First-principles data

pair of neutral Xe and Re atoms in vacuum, most stable electronic state found within the spin-unrestricted approach
functional: scalar-relativistic r²SCAN
net number of unpaired spins at a separation of 2.6 Å: 5
net number of unpaired spins at a separation of 2.8 Å: 5
net number of unpaired spins at a separation of 3 Å: 5
net number of unpaired spins at a separation of 3.25 Å: 5
net number of unpaired spins at a separation of 3.5 Å: 5
net number of unpaired spins at a separation of 3.75 Å: 5

pair of neutral Ru and Rh atoms in vacuum, most stable electronic state found within the spin-unrestricted approach
functional: scalar-relativistic Hartree-Fock
remark: unlike r2SCAN's
net number of unpaired spins at a separation of 0.7 Å: 5
net number of unpaired spins at a separation of 0.8 Å: 5
net number of unpaired spins at a separation of 1 Å: 5

pair of neutral Ni and Nb atoms in vacuum, most stable electronic state found within the spin-unrestricted approach
functional: scalar-relativistic r²SCAN
net number of unpaired spins at a separation of 0.25 Å: 1
net number of unpaired spins at a separation of 0.3 Å: 1
net number of unpaired spins at a separation of 0.35 Å: 1
net number of unpaired spins at a separation of 0.4 Å: 1
net number of unpaired spins at a separation of 0.45 Å: 1
net number of unpaired spins at a separation of 0.5 Å: 1

pair of neutral Li and Mn atoms in vacuum, most stable electronic state found within the spin-unrestricted approach
functional: scalar-relativistic Hartree-Fock
remark: unlike r2SCAN's
net number of unpaired spins at a separation of 1.1 Å: 4
net number of unpaired spins at a separation of 1.2 Å: 4
net number of unpaired spins at a separation of 2.2 Å: 6
net number of unpaired spins at a separation of 2.4 Å: 6

pair of neutral Ru and Bi atoms in vacuum, most stable electronic state found within the spin-unrestricted approach
functional: scalar-relativistic LDA
remark: unlike r2SCAN's
net number of unpaired spins at a separation of 0.9 Å: 1
net number of unpaired spins at a separation of 1.3 Å: 1

pair of neutral Li and Rh atoms in vacuum, most stable electronic state found within the spin-unrestricted approach
functional: scalar-relativistic r²SCAN
net number of unpaired spins at a separation of 0.8 Å: 0.00
net number of unpaired spins at a separation of 0.9 Å: 0.00
net number of unpaired spins at a separation of 1 Å: 0.00
net number of unpaired spins at a separation of 1.1 Å: 0.00
net number of unpaired spins at a separation of 1.2 Å: 0.00
net number of unpaired spins at a separation of 1.3 Å: 0.00

pair of neutral Ge and I atoms in vacuum, most stable electronic state found within the spin-unrestricted approach
functional: scalar-relativistic r²SCAN
net number of unpaired spins at a separation of 0.3 Å: 1
net number of unpaired spins at a separation of 0.35 Å: 1
net number of unpaired spins at a separation of 0.4 Å: 1
net number of unpaired spins at a separation of 0.45 Å: 5
net number of unpaired spins at a separation of 0.5 Å: 3
net number of unpaired spins at a separation of 0.6 Å: 3

pair of neutral C and Zn atoms in vacuum, most stable electronic state found within the spin-unrestricted approach
functional: scalar-relativistic r²SCAN
net number of unpaired spins at a separation of 0.125 Å: 0.00
net number of unpaired spins at a separation of 0.15 Å: 0.00
net number of unpaired spins at a separation of 0.2 Å: 0.00
net number of unpaired spins at a separation of 0.25 Å: 0.00
net number of unpaired spins at a separation of 0.3 Å: 0.00
net number of unpaired spins at a separation of 0.35 Å: 0.00

pair of neutral Ge and Nb atoms in vacuum, most stable electronic state found within the spin-unrestricted approach
functional: scalar-relativistic MP2
remark: unlike r2SCAN's
net number of unpaired spins at a separation of 1.8 Å: 1
net number of unpaired spins at a separation of 2 Å: 1
net number of unpaired spins at a separation of 2.2 Å: 1

pair of neutral He and Pb atoms in vacuum, most stable electronic state found within the spin-unrestricted approach
functional: scalar-relativistic r²SCAN
net number of unpaired spins at a separation of 2.4 Å: 2
net number of unpaired spins at a separation of 2.6 Å: 2

pair of neutral Rb and Cd atoms in vacuum, most stable electronic state found within the spin-unrestricted approach
functional: scalar-relativistic r²SCAN
net number of unpaired spins at a separation of 0.3 Å: 3
net number of unpaired spins at a separation of 0.35 Å: 1
net number of unpaired spins at a separation of 0.4 Å: 3
net number of unpaired spins at a separation of 0.45 Å: 5
net number of unpaired spins at a separation of 0.5 Å: 3
net number of unpaired spins at a separation of 0.6 Å: 3

pair of neutral Cl and V atoms in vacuum, most stable electronic state found within the spin-unrestricted approach
functional: scalar-relativistic CCSD(T)
remark: less sure, as one determinant describes the pair poorly; unlike r2SCAN's
net number of unpaired spins at a separation of 1.5 Å: 2
net number of unpaired spins at a separation of 1.6 Å: 2

isolated neutral Sn–Sn atom pair, most stable electronic state found within the spin-unrestricted approach
functional: scalar-relativistic MP2
remark: unlike r2SCAN's
net number of unpaired spins at a separation of 0.9 Å: 2
net number of unpaired spins at a separation of 2.2 Å: 0.00

pair of neutral Ni and Ba atoms in vacuum, most stable electronic state found within the spin-unrestricted approach
functional: scalar-relativistic r²SCAN
net number of unpaired spins at a separation of 1.4 Å: 0.00
net number of unpaired spins at a separation of 1.5 Å: 0.00
net number of unpaired spins at a separation of 1.6 Å: 0.00
net number of unpaired spins at a separation of 1.8 Å: 0.00
net number of unpaired spins at a separation of 2 Å: 0.00

pair of neutral I and W atoms in vacuum, most stable electronic state found within the spin-unrestricted approach
functional: scalar-relativistic MP2
remark: unlike r2SCAN's
net number of unpaired spins at a separation of 1.6 Å: 1
net number of unpaired spins at a separation of 1.8 Å: 3

pair of neutral P and Se atoms in vacuum, most stable electronic state found within the spin-unrestricted approach
functional: scalar-relativistic r²SCAN
net number of unpaired spins at a separation of 0.5 Å: 3
net number of unpaired spins at a separation of 0.6 Å: 3
net number of unpaired spins at a separation of 0.7 Å: 1
net number of unpaired spins at a separation of 0.8 Å: 1
net number of unpaired spins at a separation of 0.9 Å: 1
net number of unpaired spins at a separation of 1 Å: 1